First-principles data

| formula | space group | system | method | remark | result |
|---|---|---|---|---|---|
| NbAs2(110) | C2/m | 9.3 Å thick film | r2SCAN | - | average nearest-neighbour interatomic distance 2.593 Å; extent of the slab's atomic coordinates along the surface normal 8.592 Å; shortest nearest-neighbor distance 2.420 Å |
| Mg2Rh5B4 | Fmmm | N-for-B substitution, N doping level: 25% | r2SCAN+SOC | - | DOS within ~0.4 eV of EF 0.330 states/eV per atom |
| AgIn2SbTe2 | I-4m2 | - | B3PW91 | - | computed bandgap energy 0.70 eV |
| MnPt2Al | - | (110) film, about 12 Å thick, with Zn for the outermost Al | PBEsol | - | E_vac − EF 4.81 eV |
| LuVO4 | C2/c | Pd-for-Lu substitution, 1-in-4 replacement | WC | - | M_tot per cell 1 μ_B; largest local spin magnetic moment μ_spin 0.530 μ_B |
| Si2CSn | Fmm2 | (100) surface, 9.2 Å film | r2SCAN+SOC | - | ionisation energy 4.99 eV |
| D03 Fe3Ga | - | Ru-for-Fe substitution (next to 8 Fe), 1-in-24 replacement | PET-OMat-S (machine-learned potential) | - | substitution energy 0.75 eV |
| Ti2S3 | P-31c | neutral S vacancy, 40-atom cell | HSEsol | - | DOS within ~0.4 eV of EF 0.398 states/eV per atom |
| ordered In0.5Ga0.5S0.25Se0.75 | Pm | - | PET-OMat-S+D3(BJ) (machine-learned potential) | - | volume per atom 26.0 Å^3/atom |
| Ta4Pt | I4/m | Pd substituting for Pt, 1 in 5 | r2SCAN | - | DOS within ~0.4 eV of EF 0.729 states/eV per atom |
| Ag2ZnIn2S5(010) | Cm | 6.0 Å thick film | HSE06 | - | computed direct band gap 1.007 eV |
| NaBC | P63/mmc | - | PET-MAD-S 1.6 (machine-learned potential) | - | volume per atom 9.4 Å^3/atom |
| MnIr4(001) | I4/m | 3.8 Å thick film | r2SCAN+SOC | not the ground state | E_vac − EF 5.08 eV |
| ordered KNaS0.5Se0.5 | P4mm | As-for-S substitution, 1-in-4 replacement | SevenNet-l3i5 (machine-learned potential) | - | substitution energy 2.52 eV |
| ordered GaTe0.25Se0.25S0.5 | Cm | - | r2SCAN+D3(BJ) | - | computed bandgap energy 1.41 eV |
| In6P2As3Sb | P3m1 | - | r2SCAN | - | DOS within ~0.4 eV of EF 0.431 states/eV per atom |
| HPb2PF10 | P-1 | O-for-F substitution (site 3 of 5), O doping level: 5% | HSE06 | - | computed largest Eg near the Fermi energy 3.230 eV; computed electronic gap between occupied and empty levels 3.049 eV; M_tot per cell 1 μ_B; largest local spin magnetic moment μ_spin 0.938 μ_B |
| Pt2Ge | P31m | Ru substituting for Pt (11-fold site), 1 in 18 | r2SCAN | doubtful: it includes the strain energy of another functional's geometry | substitution energy 1.00 eV |
| NbSe2 | P63/mmc | Y-for-Nb substitution (site 2 of 2), 1-in-12 replacement | r2SCAN+D3(BJ) | - | substitution energy -0.75 eV |
| NaTbS2 | R-3m | - | revPBE0 | - | computed electronic gap between occupied and empty levels 3.744 eV; largest local spin magnetic moment μ_spin 5.894 μ_B |
| VPd2Ag | P4/mmm | Cu-for-Pd substitution, 1-in-16 replacement | r2SCAN+SOC | - | substitution energy 0.58 eV |
| CeY3Rh4P4 | C2 | - | PET-OMat-S (machine-learned potential) | - | shear modulus (VRH average) 35.47 GPa; Hill-averaged Young's modulus 97.92 GPa; highest zone-center phonon frequency of the computed cell 372.6 1/cm; energy relative to the composition-weighted average of YRhP and CeRhP in their I41md forms 3.189 meV/atom; Poisson's ratio (Hill) 0.380; vL (polycrystal) 5.154 km/s |
| Au2Ag8In | C2/m | - | PBEsol | without LO-TO splitting | highest-frequency Γ mode without LO–TO splitting 157 1/cm |
| Sr2ZnAl3(010) | Cm | 4.7 Å thick film | PET-OMat-S (machine-learned potential) | - | surface energy per unit area 0.69 J/m^2 |
| KScSe2 | R-3m | - | PET-MAD-S 1.6 (machine-learned potential) | - | volume per atom 26.1 Å^3/atom |
| Mg2Rh2Al(100) | P4/mbm | 12.6 Å thick film | r2SCAN | - | average nearest-neighbour interatomic distance 2.514 Å; extent of the slab's atomic coordinates along the surface normal 11.37 Å; shortest nearest-neighbor distance 2.358 Å |
| Mg2HgZnS4 | P3m1 | (11-20) surface, 9.9 Å film | HSE06 | - | average nearest-neighbour interatomic distance 2.385 Å; extent of the slab's atomic coordinates along the surface normal 8.775 Å; shortest nearest-neighbor distance 2.247 Å |
| Bi2Si3O9 | P63/m | - | SevenNet-0+D3(BJ) (machine-learned potential) | - | heat of formation -2.36 eV/atom |
| SbSe | C2/m | nanosheet, N = 2 layers | rev-vdW-DF2 | - | energy of cleavage 0.39 J/m^2 |
| ordered Cd0.875Hg0.125S0.5Se0.5 | P1 | neutral Se vacancy defect (site 2 of 4), relative to the pure elements, supercell of 32 atoms | r2SCAN+rVV10 | doubtful: it includes the strain energy of another functional's geometry | defect formation energy 3.02 eV |
| Pd14CuBi | Amm2 | neutral Cu-on-Pd antisite (site 6 of 7), periodic cell with 32 atoms | r2SCAN | - | DOS within ~0.4 eV of EF 1.226 states/eV per atom |
| ordered Na0.5Li0.5Mg2InSe4 | Pm | - | PBEsol | - | average electron effective mass 0.16 m0 |